| compound | space group | case | theory | remark | result |
|---|---|---|---|---|---|
| 4H-silicon carbide | - | Ru interstitial defect, 4H polytype, charge -2, atom: Ru with 4 C at 2.09 to 2.11 Å and 6 Si at 2.26 to 2.28 Å, part of the defect | r²SCAN ΔSCF | such values missed their lab check, which had only other elements | Ru 3d XPS chemical shift vs. Ru on the Si site (q = 0) -2.73 eV; initial-state contribution to the Ru 3d core-level shift relative to substitutional Ru on the Si site in charge state 0 -2.47 eV; final-state screening term in ΔEB(Ru 3d) relative to Ru_Si(q = 0) -0.26 eV |
| alpha-Al2O3 | R-3c | interstitial Ru, charge +2, atom: Ru with 6 O at 2.05 Å and 2 Al at 2.27 Å, part of the defect | r²SCAN ΔSCF | such values missed their lab check, which had only other elements | Ru 3d XPS chemical shift vs. Ru on the Al site (q = -1) 2.60 eV; initial-state contribution to the Ru 3d core-level shift relative to substitutional Ru on the Al site in charge state -1 2.79 eV; final-state screening term in ΔEB(Ru 3d) relative to Ru_Al(q = -1) -0.19 eV |
| gallium nitride (GaN) | - | Ru interstitial defect, charge +2, atom: Ru with 6 N at 2.21 to 2.25 Å and 6 Ga at 2.30 to 2.73 Å, part of the defect | r²SCAN ΔSCF | such values missed their lab check, which had only other elements | Ru 3d XPS chemical shift vs. Ru on the Ga site (q = +1) -0.74 eV; initial-state contribution to the Ru 3d core-level shift relative to substitutional Ru on the Ga site in charge state +1 -0.82 eV; final-state screening term in ΔEB(Ru 3d) relative to Ru_Ga(q = +1) 0.08 eV |